Calculated properties

According to r²SCAN+rVV10, the reaction As-Se + HCl → As-Cl + H-Se of one molecule with one As-Se bond in As$_2$Se$_3$ glass (at one 2.43 Å bond picked for a low transition state and for a low product, with the attacked As bonded to 3 Se, and the leaving Se to 2 As at an angle of 88° to the bond, in the product) (remark: a learned potential made the glass) has a distance from the attacked As to the leaving Se of 4.31 Å, a distance from the attacked As to the molecule's Cl of 2.32 Å, a distance from the molecule's Cl to the transferred H of 2.34 Å and a distance from the leaving Se to the transferred H of 1.48 Å.